Calculated properties

crystal & space group & system & theory & ⁶⁹Ga nuclear quadrupole coupling eQV_zz/h [MHz] & asymmetry parameter of the electric-field-gradient (EFG) tensor & atomic spin population (Voronoi partitioning) [electrons] & atomic s spin population ρ_s (PAW sphere) [electrons] & atomic p spin population ρ_p (PAW sphere) [electrons] \\
\hline
wurtzite GaN & P63mc & Be on Ga's site next to Be on Ga's site, charge -1, spin 1/2, about Cs symmetry, nucleus: Ga with 4 N at 1.93 to 1.98 Å, 2.88 Å from the atom with the most spin & HSE & -11.5 & 0.71 & -0.002 & -0.001 & -0.003 \\